Calculated properties

Compound & Symmetry & Functional & Result \\
\hline
tetragonal Zn$_{2}$GaPN$_{4}$ & I$\bar{4}$ & r²SCAN & electric field gradient V$_{zz}$ at N 3.55 ×10²¹ V/m²; asymmetry parameter of the electric field gradient at N 0.44; magnitude of e²qQ/h at the N site 1.76 MHz; highest ν$_{NQR}$(N) 1.51 MHz \\
tetragonal SrRhPdP$_{2}$ & I$\bar{4}$m2 & r²SCAN & resistivity × MFP, worst axis 24.3 ×10⁻¹⁶ Ω m² \\
monoclinic PdSn$_{4}$Se$_{3}$ & Pm & r2SCAN+rVV10 & spectral reflectance R(λ) at 450 nm 52 %; spectral reflectance R(λ) at 550 nm 54 %; spectral reflectance R(λ) at 633 nm 56 %; spectral reflectance R(λ) at 650 nm 56 % \\
monoclinic Pb$_{2}$AlUS$_{6}$ & P2$_{1}$/c & r²SCAN & minimum aluminum–sulfur bond distance d$_{min}$ 2.43 angstrom; minimum uranium–sulfur bond distance d$_{min}$ 2.61 angstrom; minimum lead–sulfur bond distance d$_{min}$ 2.90 angstrom \\
rhombohedral Sc$_{4}$MgHf$_{2}$ & R$\bar{3}$m & r²SCAN & magnetic moment 0.0 Bohr magnetons per atom \\
β-Bi$_{2}$Ti$_{4}$O$_{11}$ & - & r2SCAN shifted to the HSE06 gap & index of refraction at 21° to the a-axis for a wavelength of 589 nm 2.36; refractive index at 589 nm at 22° to the c axis 2.49; n$_{b}$(589 nm) 2.49 \\
Li2CaPbCl6 & R3 & r²SCAN & minimum lithium–chlorine bond distance d$_{min}$ 2.47 angstrom; minimum calcium–chlorine bond distance d$_{min}$ 2.75 angstrom; minimum lead–chlorine bond distance d$_{min}$ 2.89 angstrom \\
tetragonal CsNa$_{2}$TaO$_{4}$ & I$\bar{4}$2m & r²SCAN & ΔH$_{f}$ -2.4 eV/atom \\
Nb4AlC2As & P-6m2 & r²SCAN & unscreened Drude plasma frequency ħω_p 4.20 eV; smallest principal value of unscreened ħω_p 2.11 eV; lowest plasmon energy 21.12 eV; fraction of incident sunlight absorbed by an opaque specimen 45 %; visible light transmittance of a 10 nm film 22 %; width of the hyperbolic frequency range 0.26 eV \\
tetragonal Sc$_{5}$Ni$_{2}$PtIn$_{2}$ & P4/mbm & r²SCAN & average volume per atom 19 Å3/atom \\
PbMgSn2Cl8 & P2/m & r2SCAN+rVV10 & formation energy relative to the convex hull 77 meV per atom; cohesive energy (E$_{coh}$) 3.32 eV/atom; crystallographic density D$_{x}$ 3.71 g/cm³; formation energy E$_{f}$ calculated with spin–orbit coupling (SOC) -1.424 eV/atom \\
triclinic NiIn$_{2}$Se$_{4}$ & P1 & r2SCAN+rVV10 & mean combined spin moment of each Ni atom and the polarization it induces 2 μB \\
monoclinic AgSnGeO$_{5}$ & C2/c & r²SCAN & magnetic moment 0.0 Bohr magnetons per atom \\
tetragonal NbZnGaAl & I$\bar{4}$m2 & r²SCAN & Nb 4d orbital occupancy per atom 4.7; mean energy of the filled niobium 4d states measured from the Fermi level -1.93 eV; Zn 3d orbital occupancy per atom 9.9; mean energy of the filled zinc 3d states measured from the Fermi level -7.20 eV; Ga 4s orbital occupancy per atom 1.1; mean energy of the filled gallium 4s states measured from the Fermi level -6.39 eV \\
orthorhombic ordered Hg$_{0.5}$Zn$_{0.5}$Se & Pna2$_{1}$ & r2SCAN+rVV10 & C44 16.6 GPa; C55 16.2 GPa; C66 18.7 GPa \\
triclinic C$_{30}$H$_{22}$ & P$\bar{1}$ & r2SCAN+rVV10 & m$_{e}$* (DOS) 5.0 m_e; 300 K effective density of conduction-band states N$_{C}$ 2.8e+20 per cm³; energy distance from the lowest conduction band to the next 0.27 eV; m$_{h}$* 4.9 m_e; density of states effective mass of holes 7.3 m_e; valence-band effective DOS at 300 K 4.9e+20 per cm³ \\
orthorhombic Sc$_{2}$HfRu$_{3}$Si$_{3}$ & Amm2 & r²SCAN & Drude plasma energy ħΩ_p 3.27 eV; v$_{F}$,rms 5.03 ×10⁵ m/s; λ × ρ$_{0}$ 23.9 ×10⁻¹⁶ Ω m²; lowest plasma frequency ω$_{p}$ 1.49 eV; maximum plasma frequency 5.23 eV; product of resistivity and electron mean free path along the most favourable axis 9.71 ×10⁻¹⁶ Ω m² \\
hexagonal YPd$_{3}$ & P6$_{3}$/mmc & r²SCAN & average net Bader charge per Y atom 1.75 e; average net Bader charge per Pd atom -0.58 e \\
triclinic LiBr$_{7}$ & P$\bar{1}$ & r2SCAN+rVV10 & in-plane conduction-band effective mass 0.20 m_e; m$_{e}$* (DOS) 3.3 m_e; 300 K effective density of conduction-band states N$_{C}$ 1.5e+20 per cm³; energy distance from the lowest conduction band to the next 0.00 eV; m$_{h}$* 5.5 m_e; m$_{h}$* (∥ layers) 13 m_e \\
monoclinic LaRuGa$_{2}$ & P2$_{1}$/m & r²SCAN & ΔH$_{f}$ -0.6 eV/atom \\
Pt4AuZn5 & P4/mmm & r²SCAN & Drude plasma energy ħΩ_p 6.97 eV; v$_{F}$,rms 11.0 ×10⁵ m/s; λ × ρ$_{0}$ 12.1 ×10⁻¹⁶ Ω m²; lowest plasma frequency ω$_{p}$ 6.42 eV; maximum plasma frequency 7.96 eV; product of resistivity and electron mean free path along the most favourable axis 10.7 ×10⁻¹⁶ Ω m² \\
monoclinic CoFeAm$_{2}$O$_{6}$ & P2$_{1}$/c & r2SCAN+U & electric field gradient V$_{zz}$ at Co -1.55 ×10²¹ V/m²; asymmetry parameter of the electric field gradient at Co 0.51; magnitude of e²qQ/h at the Co site 15.8 MHz; highest ν$_{NQR}$(Co) 3.29 MHz; electric field gradient V$_{zz}$ at Fe 0.87 ×10²¹ V/m²; asymmetry parameter of the electric field gradient at Fe 0.83 \\
hexagonal Zn$_{2}$InGaO$_{5}$ & P6$_{3}$/mmc & r²SCAN & bulk-to-shear modulus ratio 3.04; compressional wave velocity 6.32 km/s; transverse acoustic velocity 3.02 km/s; mean sound velocity v$_{m}$ 3.40 km/s; θ$_{Debye}$ 445 K; minimum lattice thermal conductivity 1.3 W/m-K \\
tetragonal YHgPb$_{2}$ & P4/mmm & r²SCAN & orbital-resolved DOS at E$_{F}$ for Y 4d (eV⁻¹ per Y atom) 0.70; orbital-resolved DOS at E$_{F}$ for Hg 5d (eV⁻¹ per Hg atom) 0.018; orbital-resolved DOS at E$_{F}$ for Pb 6s (eV⁻¹ per Pb atom) 0.054; orbital-resolved DOS at E$_{F}$ for Pb 6p (eV⁻¹ per Pb atom) 0.42 \\